First-principles data

PBE0-D3(BJ)//ωB97X-D3(BJ) gives the gas-phase dissociative ionization e⁻ + GeH3(NEt2) → GeH2(NEt2)⁺ + H + 2 e⁻ (remark: not checked against measurements) a thermochemical onset at 0 K of 9.51 eV.

optB88-vdW//rev-vdW-DF2 gives SiHOC(CH3)(CHC(CH3)(O))* → SiH* + acac* on Ru(0001) (acac: acetylacetonate) (remark: not checked against measurements) a ΔE_rxn (species adsorbed separately) of 0.00 eV.

HISS gives an O-vacancy defect with NH added, near the a-Al2O3/a-In3GaZn2O8 heterointerface (0.4 Å into the amorphous In3GaZn2O8 from interface 1) (remark: one site in one model; a metastable level in HSE06; the same calculation in HSE06 missed its lab check) a thermodynamic transition level ε(+1/0) relative to the valence band maximum of amorphous In3GaZn2O8 of 1.39 eV.

DD-PBE0 on HSE06 geometries predicts that interstitial H next to interstitial N in monoclinic HfO2 (P21/c) (charge -1, spin 1/2, about C1 symmetry, nucleus: Hf with 7 O at 2.05 to 2.36 Å and 1 N at 2.32 Å, 2.32 Å from the atom with the most spin) (remark: this charge is never the stable one) has a net spin within the atom's Voronoi cell of 0.029 electrons.

rev-vdW-DF2 predicts that the reaction Ir(MeCp)(chd)(g) + 15/2 H2(g) → Ir(s) + C6H6(g) + 6 CH4(g) (chd: 1,3-cyclohexadiene) (remark: this method missed its lab check, putting depositions too far uphill) has an electronic energy change of the reaction, ΔE of -7.21 eV, a Gibbs free energy of reaction at 200 °C and 1 bar partial pressure of each gas of -5.76 eV, a Gibbs free energy of reaction at 300 °C and 1 bar partial pressure of each gas of -5.68 eV and a Gibbs free energy of reaction at 400 °C and 1 bar partial pressure of each gas of -5.56 eV.

PBE0-D3(BJ) on r²SCAN+rVV10 geometries gives the reaction Si-CH3 + HF → Si-F + CH4 of one molecule with one Si-CH3 bond in porous organosilicate glass (SiCOH) with two methyl groups to three Si (modelled as Si27C18O45H54) (at the bond with the lowest transition state found) (remark: barely checked against measurements; the glass is a bond-switching model; probably about 0.2 eV too low, to judge by coupled cluster on molecules) an ETS − E(lowest state of the molecule beside the bond) of 1.88 eV.

ωB97M-V//r²SCAN+rVV10 gives the reaction [C5H7O2]* + Ru(EtCp)2 → EtCp* + [C5H7O2]Ru(EtCp)* (Ru(EtCp)2 = bis(ethylcyclopentadienyl)ruthenium) at a full inhibitor layer of acetylacetone (enol) (bound by Hacac + OH* → C5H7O2* + H2O; 3.1 per nm²) on amorphous Ta2O5 surface bearing 4.7 OH groups per nm² (1.27 nm² cell) (remark: not checked against measurements; a higher saddle may lie on the way; from a constrained structure, not a true saddle; one patch of a glass that a learned potential made; the constraint may raise the top; the slab has a lower form) a transition-state energy relative to the separated reactants of 3.59 eV.

ωB97M-V/SMD//B3LYP-D4 predicts that aqueous Si-H bond oxidation with AcOOH as the oxidant in the SiH2(GeH3)-H cluster used to model SiGe (3 further explicit waters, etchant at 1 mol/L, an alternative to the lowest path found, one-step oxidation) (remark: this method missed its lab check; probably too high, as this functional overestimates saddles with a long O-O bond) has a Gibbs free energy barrier at 25 °C (largest rise from the reactants or any preceding minimum) of 150.4 kJ mol⁻¹.

CCSD(T)//ωB97X-D3(BJ) predicts that the gas-phase dissociative ionization e⁻ + LiCp → Li + Cp⁺ + 2 e⁻ (remark: not checked against measurements) has a thermochemical onset at 0 K of 12.09 eV.

PBEsol gives randomly distributed substitutional Cu on Al sites in Al1 Cu1 (C2/m) (3.0 per 100 lattice sites, or 6% of the Al sites) a shortest Al–Al distance of 2.78 Å, a smallest separation between any aluminum atom and its nearest copper neighbour of 2.33 Å and a shortest Cu–Cu distance of 2.38 Å.

B2GP-PLYP-D3(BJ)//ωB97X-D3(BJ) gives the gas-phase dissociative electron attachment e⁻ + SnMe2(OMe) → SnMe2 + OCH3⁻ (remark: not checked against measurements) a thermochemical onset at 0 K of 0.74 eV.

rev-vdW-DF2 gives the reaction Co(CO)2(NO)* → Co(CO)2* + NO* on Al/Co-terminated CoAl(110) (remark: this method missed its lab check) a barrier height from the adsorbed reactant to the transition state of 0.89 eV.

scalar-relativistic CCSD(T) gives a neutral Zn atom interacting with a neutral Os atom in vacuum (lowest electronic state found, relative to the separate atoms) (remark: not checked against measurements; lacks spin-orbit coupling, which matters here) an interaction energy at a separation of 1.6 Å of 11.54 eV, an interaction energy at a separation of 1.8 Å of 4.551 eV, an interaction energy at a separation of 2 Å of 1.308 eV, an interaction energy at a separation of 2.2 Å of 0.070 eV and an interaction energy at a separation of 2.4 Å of -0.254 eV.

ωB97M-V//ωB97X-D3(BJ) predicts that the gas-phase dissociative ionization e⁻ + SnMe2(OH) → SnMe(OH) + CH3⁺ + 2 e⁻ (remark: not checked against measurements) has a thermochemical onset at 0 K of 11.00 eV.

r²SCAN+rVV10 with HSE06 band edges predicts that a substitutional Sb impurity at the Te site in 2H-MoTe2 (P6_3/mmc) (with the pure elements as reservoirs) (remark: not checked against measurements) has a ΔHf (EF = E_VBM + Eg/2) of 1.01 eV and a thermodynamically stable charge state at EF = E_VBM + Eg/2 of -1 e.

RPBE ΔSCF on r²SCAN+rVV10 geometries gives an N atom (bonded to 2 C and Zr, and to Ti of the surface; N-C 1.46 Å, N-Zr 2.20 Å, N-surface Ti 2.27 Å) of intact adsorbed ZrCp(NMe2)3 on bare TiN(100) (coverage 0.86 per nm²) (remark: not checked against measurements) a N 1s binding energy shift relative to N bonded to 2 C and Zr in gas-phase CpZr(NMe2)3, with the work function of the adsorbate-free surface added of -1.00 eV.